Computed values

PBE run on Mg1 Mn1 Te2 (space group P-4m2), In atom occupying a Mg lattice site (InMg), 1/8 substitution (remark: doubtful) finished: total spin magnetic moment of the cell = 0.492 μB, maximum local spin moment = 4.155 μB
r2SCAN run on boron nitride (space group Fmm2), C atom occupying a N lattice site (CN), 1/12 substitution finished: total spin magnetic moment of the cell = 1 μB, maximum local spin moment = 0.196 μB
PBEsol run on ordered Ge0.5Si2.5N4 (space group I-4), neutral Si vacancy (VSi) (site 2 of 2), simulation box of 28 atoms finished: total spin magnetic moment of the cell = 4 μB, maximum local spin moment = 0.427 μB
PBE run on lanthanum gadolinium oxide (space group P3m1), neutral interstitial Li atom (Li_{i}), 30-atom supercell at +1% (0001) epitaxial strain finished: total spin magnetic moment of the cell = 41 μB, maximum local spin moment = 6.712 μB
HSE06 run on Mg1 Te3 Zn2 (space group P3m1), Sb atom occupying a Mg lattice site (SbMg), 1/4 substitution (remark: doubtful) finished: total spin magnetic moment of the cell = 0.999 μB
PBEsol+U run on ordered Mg0.5Zn0.5SiO3 (space group R3), Sb atom occupying a Si lattice site (SbSi) (site 1 of 2), 1/8 substitution finished: total spin magnetic moment of the cell = 0.926 μB, maximum local spin moment = 0.240 μB
PBEsol run on ordered MgS0.5Se0.5 (space group R3m), neutral Mg vacancy (VMg) (next to 3 S and 1 Se), simulation box of 32 atoms finished: total spin magnetic moment of the cell = 2 μB, maximum local spin moment = 0.304 μB
PBEsol run on Ga2 In1 O6 Sc1 (space group R3), Pb atom occupying an In lattice site (PbIn), 1/4 substitution finished: total spin magnetic moment of the cell = 0.926 μB, maximum local spin moment = 0.211 μB